Task: estimate the DFT-PBE result for the (0001) CrSi2-type HfSn2 surface (t_film = 5.1 Å).
Answer: N(E) within ~0.2 eV of E_F 0.819 states/eV per atom

Q: What does DFT-r2SCAN give for a neutral H interstitial in W2MoSi6 (C222) (36-atom cell, from the pure elements) (remark: doubtful: it includes the strain energy of another functional's geometry)?
A: The ΔE_f is 2.26 eV.

Q: What does DFT-PBE give for the (110) surface of HfTi2N2O (I4mm) (6.5 Å film)?
A: The work function Φ is 2.27 eV.

Task: estimate the DFT-PBE result for lithium on the magnesium site (10-fold site) in rhombohedral AlMg4Sb (R-3m) (1/16 substitution).
Answer: N(E) within ~0.4 eV of E_F 0.230 states/eV per atom